Computed values

MgHgAl4O8 (#216) by DFT (LDA) => electron effective mass m* 0.30 m_0